[LDA] Ga2CaO4 (Fd-3m): conduction-band effective mass = 0.31 m_e
[PBEsol+D3(BJ)] Cd6Se2TeS3 (P1): conduction-band effective mass = 0.09 m_e
[WC] AuAgY2Ba2Se2Te4 (Amm2): conduction-band effective mass = 0.58 m_e
[r2SCAN] GaYN2 (R3m): conduction-band effective mass = 0.20 m_e
[vdW-DF2] MgK2GeSe2S2 (C2): conduction-band effective mass = 0.72 m_e
[r2SCAN] ordered Ga0.5In0.5F2 (C2/c): conduction-band effective mass = 0.53 m_e
[LDA] BaSr2O3 (P-3m1): conduction-band effective mass = 0.53 m_e
[r2SCAN] Zn3Ba3AsP2H3 (R3): conduction-band effective mass = 0.21 m_e